DFT results

At the PET-OMat-S (machine-learned potential) level, MnCrSb2O8 (space group #65) (remark: not the ground state) shows a wavenumber of the lowest-lying optical phonon at the Brillouin zone centre (negative if imaginary) of 109.0 1/cm. According to MACE-MPA-0 (machine-learned potential), Al4Mn5Ta (space group #123) has a wavenumber of the lowest-lying optical phonon at the Brillouin zone centre (negative if imaginary) of 77.97 1/cm. According to PET-OMat-S (machine-learned potential), AuPt3Sb8 (space group #148) has a wavenumber of the lowest-lying optical phonon at the Brillouin zone centre (negative if imaginary) of 62.25 1/cm. At the PBEsol level, Fe2La3B2N3 (space group #139) shows a wavenumber of the lowest-lying optical phonon at the Brillouin zone centre (negative if imaginary) of 88.64 1/cm.